First-principles data

Sn4Cu4Hf3 [P-43m], (210) facet
functional: r2SCAN
vacuum work function: 4.20 eV

Zr4GeN2 [Cmcm], (110) surface
functional: r2SCAN
vacuum work function: 2.76 eV

Al2Os2FeTi [Cmmm], (111) facet
functional: r2SCAN
vacuum work function: 4.05 eV

Ga4La3K [Pmmn], (001) facet
functional: r2SCAN+rVV10
vacuum work function: 2.32 eV

VTiB3 [Cmcm], (101) facet
functional: r2SCAN
vacuum work function: 4.42 eV

ZnNi2Mg3La3 [P-62m], (10-11) facet, spin polarisation off
functional: r2SCAN
vacuum work function: 3.07 eV

Bi2Os2Hf3 [I4/mmm], (001) facet
functional: r2SCAN
vacuum work function: 4.12 eV

rock salt TaC [Fm-3m], (100) facet
functional: LDA
vacuum work function: 3.96 eV
experiment: TaC (Fm-3m): work function 3.93 eV (298 K)

ordered TiTe1.5S0.5 [C2/m], (10-1) facet
functional: r2SCAN+rVV10
vacuum work function: 5.08 eV

AgLa6Sb5 [C2/m], (10-1) facet
functional: r2SCAN
vacuum work function: 3.31 eV

FeMnSi2 [P2_1], (101) facet
functional: r2SCAN
vacuum work function: 4.87 eV

Zr3Mg2N5 [C2/m], (010) facet
functional: r2SCAN
vacuum work function: 2.33 eV

D019 WIr3 [P63/mmc], (10-13) surface
functional: r2SCAN
vacuum work function: 4.92 eV

Fe3Co [P4/mmm], (211) surface
functional: r2SCAN
vacuum work function: 4.34 eV

Cu3La [R-3m], (01-15) facet
functional: r2SCAN+rVV10
vacuum work function: 2.96 eV

Fe7Al [I4/mmm], (100) surface
functional: r2SCAN
vacuum work function: 4.77 eV

ZrGeSi [Cmcm], (021) facet
functional: r2SCAN
vacuum work function: 4.76 eV

Au3Pt2Ba [P6/mmm], (21-31) facet
functional: r2SCAN
vacuum work function: 4.21 eV

Li6Ta7N14 [R-3], (0001) surface
functional: r2SCAN
vacuum work function: 3.85 eV

Bi4Pb3Pd3 [P4/m], (112) facet
functional: r2SCAN
vacuum work function: 4.13 eV

AlZnPt2 [P4/mmm], (101) facet
functional: r2SCAN+rVV10
vacuum work function: 4.82 eV

Ru2MnPa [R-3m], (11-20) facet
functional: r2SCAN
vacuum work function: 3.85 eV

Sr5Ge3 [P4/ncc], (112) surface
functional: r2SCAN
vacuum work function: 2.15 eV

WCo2Be [Fm-3m], (331) surface
functional: r2SCAN
vacuum work function: 4.89 eV